{"compound": "Si7C", "space_group": "I-42m", "system": "neutral vacant Si site (site 2 of 3), supercell size: 32 atoms, chemical potential limit: Si-rich", "method": "r²SCAN", "remark": "doubtful", "formation enthalpy [eV]": 3.5}